Computed values

Calculations on gaseous PH2(NMe2) (name: (dimethylamino)phosphine) with ωB97M-V without VV10//ωB97X-D3(BJ) (remark: not checked against measurements) yield an isotropic static electronic polarizability of 9.39 Å³.